Simulation summary

Within PBEsol+SOC, the (100) surface plane of tetragonal B2V2Zr (No. 139) (5.1 Å film) is found to have a surface energy of 3.39 J/m². A (110) film of FeSi (about 14 Å thick, with Mn for the outermost Fe) was studied in DFT-r2SCAN, where its net magnetic moment equals 0.35 μB per atom. The (110) surface plane of orthorhombic Au3Cu (No. 47) (8.1 Å film) was studied in DFT-PBEsol, where its work function equals 5.09 eV. Within DFT-HSE06, Ni substituting for Cu in 3R β-CuCNS (R3m) (1 in 8) is found to have a calculated widest gap near the Fermi level of 1.910 eV, a calculated gap between filled and empty levels of 0.000 eV, a net spin moment of the cell of 1 μB and a largest spin moment on one atom of 0.850 μB. In experiments on CuCNS (β, R3m), the optical gap is 3.6 eV (p-type, absorption edge at 345 nm, diffuse reflectance). Within DFT (LDA), SrV3O8 (C2/m) is found to have a net magnetic moment of 0.08 μB per atom. Within HSE12s, the (100) surface of HfPtPd2 (I4/mmm) (4.0 Å film) is found to have a density of states within about 0.2 eV of the Fermi level of 0.284 states/eV per atom. An atomically thin sheet of tetragonal niobium tetrafluoride (No. 139) (3 layers) was studied in DFT (LDA) (remark: doubtful: the average over energy may be far from the value at the Fermi level itself, and can even change the other way), where its density of states within about 0.2 eV of the Fermi level equals 0.660 states/eV per atom. Mn3Fe3Ni4 (P4/mmm) was studied in DFT-r2SCAN, where its net magnetic moment equals 1.97 μB per atom. Within rev-vdW-DF2, an atomically thin sheet of monoclinic Mo4S10Ta (No. 8) (1 layer) (remark: doubtful: it includes the strain energy of another functional's geometry) is found to have a formation energy of -1.04 eV per atom. hexagonal Ag2Ga3RhY3 (No. 189) was studied in MACE-MPA-0 (machine-learned potential), where its shear modulus (Hill average) equals 30.80 GPa, its Young's modulus (Hill average) equals 81.57 GPa, its elastic constant C11 equals 113.8 GPa, its elastic constant C12 equals 56.12 GPa, its elastic constant C13 equals 63.64 GPa and its elastic constant C33 equals 101.1 GPa. Within DFT-HSE06, the (010) surface plane of double perovskite AlCa2O6Ta (8.1 Å film) is found to have a surface energy of 1.52 J/m². Within DFT-PBEsol, Mg3Y2Co2 (P2/m) is found to have a calculated band gap of 0.00 eV. The (100) surface of Al6PAs5 (C2) (12.0 Å film) was studied in DFT-PBEsol, where its electron affinity equals 4.47 eV. Within DFT (LDA), the (10-10) surface plane of hexagonal rhenium trioxide (No. 191) (12.3 Å film) is found to have a work function of 6.85 eV. Experiment gives ReO3 (Pm-3m) a work function of 6.75 eV (polycrystalline thin film). Within HISS, the (11-20) surface of Ge5SSe3Te (R3m) (5.9 Å film) is found to have an electron affinity of 4.15 eV. Within PBEsol+DMFT, the (110) surface of Ti2WAl (P4/mmm) (4.6 Å film) is found to have a largest lasting moment of a d shell in the paramagnet of 0.131 μB, a largest instantaneous moment of a d shell of 1.620 μB and a mass enhancement of the quasiparticles of 1.098. Within PET-OMat-S (machine-learned potential), a neutral Ba-on-Au antisite in tetragonal Ag4AuBa5 (No. 123) (40-atom cell, from the pure elements) is found to have a formation energy of 2.48 eV. Within DFT-PBEsol, the (001) surface plane of monoclinic Br2I4Rb2Tc (No. 12) (12.6 Å film) is found to have a density of states within about 0.2 eV of the Fermi level of 1.212 states/eV per atom. A neutral native O interstitial in monoclinic CdO6Sn3Zn2 (No. 8) (24-atom cell, from the pure elements) was studied in r2SCAN+D3(BJ), where its formation energy equals -1.00 eV. tetragonal AuHf4Rh (No. 123) was studied in mBEEF, where its density of states within about 0.4 eV of the Fermi level equals 0.557 states/eV per atom. Within WC, cubic Ba3O5Pb (No. 215) is found to have a calculated band gap of 0.79 eV. Within PET-OMAD-S (machine-learned potential), Y5RuCu4 (P4/mmm) (remark: without LO-TO splitting) is found to have a highest zone-center phonon frequency of 195 cm⁻¹. Within DFT-HSE06, the (11-20) surface plane of rhombohedral KRhSe2 (No. 166) (9.6 Å film) is found to have a calculated smallest direct gap of 1.020 eV. Within DFT (LDA), the (010) surface of CsTlTeSe2 (C2/m) (8.1 Å film) (remark: doubtful: it includes the strain energy of another functional's geometry) is found to have a surface energy of 0.31 J/m². Ti substituting for Sn in CuSbSnS4 (Imma) (1 in 4) was studied in DFT-r2SCAN, where its density of states within about 0.4 eV of the Fermi level equals 0.234 states/eV per atom. The (100) surface plane of monoclinic InSe3Y (No. 11) (13.9 Å film) was studied in DFT-HSE06, where its calculated smallest direct gap equals 2.588 eV. Within SevenNet-0 (machine-learned potential), a neutral Pt vacancy defect (8-fold site) in trigonal LaNiPt4 (No. 162) (36-atom cell, from the pure elements) is found to have a formation energy of 1.54 eV. A neutral Sb-on-Lu antisite in tetragonal ClLuO4Sb2 (No. 123) (32-atom cell) was studied in DFT-r2SCAN, where its mean outward shift of the defect site's first shell of neighbours equals 0.062 Å and its largest shift of a host atom equals 0.063 Å. Within DFT (LDA), hexagonal dichromium nitride is found to have a density of states within about 0.4 eV of the Fermi level of 1.072 states/eV per atom. Within DFT-PBEsol, a F dopant on an O site (2-fold site) in orthorhombic ClGdO3Se (No. 62) (1 in 12) (remark: doubtful) is found to have a net spin moment of the cell of 27 μB. The (11-20) surface plane of hexagonal AsAuCa (No. 187) (15.2 Å film) was studied in BEEF-vdW, where its density of states within about 0.2 eV of the Fermi level equals 0.264 states/eV per atom. Within optB88-vdW, a neutral S vacancy defect (site 1 of 8) in monoclinic NbS8Se2W4 (No. 8) (30-atom cell) is found to have a density of states within about 0.4 eV of the Fermi level of 0.299 states/eV per atom.